Calculated properties

Crystal, Case, Functional, Remark, Result
reaction HiPr-amd* → iPr-amd* + H* on Cu(111), "HiPr-amd: N,N'-diisopropylacetamidine, iPr-amd: N,N'-diisopropylacetamidinate", RPBE//rev-vdW-DF2, "the reactant is unbound in this method, so this means little", Ea from the adsorbed reactant 1.33 eV
the reaction Ta(NH2)I* → Ta(NH)I* + H* on N-terminated ε-TaN(10-11), -, r2SCAN+rVV10//rev-vdW-DF2, the same calculation in rev-vdW-DF2 missed its lab check, Ea from the adsorbed reactant 0.91 eV
reaction (Cp)* → cyclo[CCHCHCHCH]* + H* on Ni/Si-terminated NiSi(010) (axes b < a < c), -, optB88-vdW//rev-vdW-DF2, the same calculation in rev-vdW-DF2 missed its lab check; a much lower path may exist, Ea from the adsorbed reactant 1.51 eV
reaction MoH2Cp2* → MoH2(cyclo[CCHCHCHCH])(Cp)* + H* on Si-terminated hexagonal MoSi2(10-11), -, RPBE//rev-vdW-DF2, -, "Ea from the adsorbed reactant 1.31 eV; Ea,app (from the gas-phase reactant) 1.34 eV"
reaction MoF* → Mo* + F* on Mo/N-terminated β-Mo2N(001), -, RPBE//rev-vdW-DF2, -, Ea from the adsorbed reactant 1.29 eV
surface decomposition of Al(CH3)I2* to Al(CH3)I* + I* on the Al termination of θ-CuAl2(001), -, RPBE//rev-vdW-DF2, -, "Ea from the adsorbed reactant 0.22 eV; Ea,app (from the gas-phase reactant) -0.90 eV"
CH3CH(CH2)OH* → CH3C(CH2)OH* + H* on Ru(0001), -, RPBE//rev-vdW-DF2, -, Ea from the adsorbed reactant 0.59 eV
reaction Ir(CH2CHCHCH2)(Cp)* → Ir(CH2CHCCH2)(Cp)* + H* on Ir(111), -, rev-vdW-DF2, this method missed its lab check, "Ea from the adsorbed reactant 0.28 eV; Ea,app (from the gas-phase reactant) -0.74 eV"
reaction Al(C2H5)(EtCp)* → Al(C2H5)* + (EtCp)* on Al-terminated RuAl(100), -, RPBE//rev-vdW-DF2, -, Ea from the adsorbed reactant 0.45 eV
"surface reaction CCCCC(a) → CCC(a) + C2(a) over Ni-terminated Ni2Si(100) (δ phase, axes b < a < c)", -, optB88-vdW//rev-vdW-DF2, the same calculation in rev-vdW-DF2 missed its lab check; the surface itself rearranges, Ea from the adsorbed reactant 1.69 eV
surface reaction NiCl(ads) → Ni(ads) + Cl(ads) on Ni(111), -, r2SCAN+rVV10//rev-vdW-DF2, the same calculation in rev-vdW-DF2 missed its lab check, Ea from the adsorbed reactant 0.14 eV
elementary step TiH(NH2)Cl* → Ti(NH2)Cl* + H* at the N/Ti-terminated (100) surface of TiN, -, r2SCAN+rVV10//rev-vdW-DF2, the same calculation in rev-vdW-DF2 missed its lab check, Ea from the adsorbed reactant 1.22 eV
the reaction cyclo[CH2CH2CH2CH2CH]* → cyclo[CH2CH2CH2CHCH]* + H* on W(110), -, optB88-vdW//rev-vdW-DF2, the same calculation in rev-vdW-DF2 missed its lab check, Ea from the adsorbed reactant 0.22 eV
SiHCl3* → SiHCl2* + Cl* on Mo(321), -, rev-vdW-DF2, this method missed its lab check; it probably has a faster way to split; the saddle is mainly another motion than the bond's breaking; further bonds break past the saddle, "Ea from the adsorbed reactant 0.21 eV; Ea,app (from the gas-phase reactant) -0.67 eV"
elementary step CH2CHN* → CHCHN* + H* at the Al/Ni-terminated (110) surface of NiAl, -, rev-vdW-DF2, this method missed its lab check, Ea from the adsorbed reactant 0.76 eV
the reaction SiIOC(CH3)(CHC(CH3)(O))* → acac* + SiI* on Si-terminated CoSi2(111), acac: acetylacetonate, r2SCAN+rVV10//rev-vdW-DF2, the same calculation in rev-vdW-DF2 missed its lab check, Ea from the adsorbed reactant 1.52 eV